Simulation summary

We ran rVV10 on C2HgN2Se2 [No. 14] and found that its cell volume per atom is 21.5 Å3/atom.
We ran GW (G0W0 from r2SCAN) on In2AlSe3 [No. 1] (under uniaxial strain of +3.6% in the [010] direction) and found that its calculated lowest direct bandgap is 1.799 eV.
When C6H22F4N2Sn [P-1] is calculated with rVV10, the frequency of the lowest Γ-point optical mode (negative values denote imaginary frequencies) is 56.77 cm^-1.
When VO2 [P21/c] is calculated with HSE06, the magnetic moment is 0.33 Bohr magnetons per atom.